First-principles data

Q: What does DFT (LDA) give for AuPt₃Ru₂V₂ (Fmmm) (remark: doubtful: it includes the strain energy of another functional's geometry)?
A: The energy of mixing from VRuPt2 and VRuAu2 in the P4/mmm structure is 30.37 meV/atom.